Simulation summary

Q: What does LDA give for a bilayer of α-In2Se3-type Al2Se3 (fourfold side down) on α-In2Se3-type Al2Se3 (fourfold side up) sliding from AcBbA BaAcB to AcBbA CbBaC stacking (site letters run upward through the stack, cations lowercase and anions uppercase) (remark: not checked against measurements; the LDA lacks long-range dispersion)?
A: The interlayer binding energy (in AcBbA CbBaC stacking) is 8.27 meV/Å².